Crystal  Case  Method  Remark  Result
beta-Si₃N₄  C(N)–C(N) center, charge -1, spin 1/2, on the N site with 3 Si at a mean 1.73 Å and the N site with 3 Si at a mean 1.73 Å, about C3h symmetry, nucleus: Si with 4 N at 1.73 to 1.74 Å, 4.35 Å from the atom with the most spin, mean of 6 alike  r2SCAN on HSE06 geometries  this charge is never the stable one; the isotropic part lacks core polarization  isotropic part of the ²⁹Si hyperfine tensor -1.30 MHz; A_dip(²⁹Si) (A∥ = A_iso + 2A_dip) -0.18 MHz
Mo_5 cluster on fluorinated α-Al₂O₃(0001) (15.3 bridging F/nm²)  lowest-energy non-flat-lying structure  r2SCAN+rVV10  -  minimum Mo-Mo interatomic distance in the cluster 2.26 Å; nearest-neighbour distance to surface F 2.42 Å; net Bader charge of the cluster 0.11 e; Hirshfeld-partitioned net spin moment on the supported cluster 0.0 Bohr magnetons; E_adh, frozen free-cluster reference (positive = bound) 0.74 eV
gas-phase reaction SiF3(dmae) → SiF3 + dmae  dmae: 2-dimethylaminoethoxo  a collision-limit estimate on ωB97M(2)//PBE0-D3(BJ)  not checked against measurements  log10 of the upper limit to the high-pressure-limit rate constant (s⁻¹) at 200 °C -39.3; log10 of the upper limit to the high-pressure-limit rate constant (s⁻¹) at 300 °C -28.8; log10 of the upper limit to the high-pressure-limit rate constant (s⁻¹) at 400 °C -21.4
the gas-phase ion-pair formation e⁻ + Zr(O)H → ZrH⁺ + O⁻ + e⁻  -  CCSD(T)//ωB97X-D3(BJ)  not checked against measurements; some of this molecule's thresholds have a large triples correction  Eth (thermochemical, 0 K) 13.34 eV
gas-phase reaction NBr → N + Br  -  PBE0-D3(BJ)  -  d(N-Br) to the leaving ligand in the reactant 1.768 Å; cumulative Wiberg-Mayer bond order of the leaving ligand to the remaining fragment 1.50; relaxed force constant of the dissociating bond 369 N/m; Σq_Bader over the atoms of the leaving ligand, reactant state 0.28 e; electronic dissociation energy to unrelaxed fragments 247 kJ/mol
amorphous Ga-Zn-O with Ga:Zn = 2:1  O atom (neighbours Ga at 1.86 Å (which has 4 O), Zn at 1.99 Å (4 O), Zn at 2.00 Å (4 O), Zn at 2.09 Å (4 O)), quenched structure 1, no defects  r2SCAN ΔSCF  not checked against measurements; a learned potential made the glass  O 1s BE shift vs. mean O BE of the defect-free film 0.01 eV
face-centered tetragonal In  -  DFT-PBEsol  not checked against measurements  ballistic conductance per unit area across the (001) plane 1.08 ×10¹⁵ S/m²; ballistic conductance per unit area across the (100) plane 0.978 ×10¹⁵ S/m²; ballistic conductance per unit area across the (110) plane 1.05 ×10¹⁵ S/m²; ballistic conductance per unit area across the (101) plane 1.03 ×10¹⁵ S/m²; ballistic conductance per unit area across the (111) plane 1.03 ×10¹⁵ S/m²; ballistic conductance per area, mean over all planes 1.03 ×10¹⁵ S/m²
zinc blende phase of Al₀.₈₃Sc₀.₁₇N with 2.08% of the cations and 2.08% of the N atoms removed to form compensating vacancies  0 GPa, Al₃₉Sc₈N₄₇ quasirandom supercell, single configuration  DFT-r2SCAN  -  lattice constant a 4.458 Å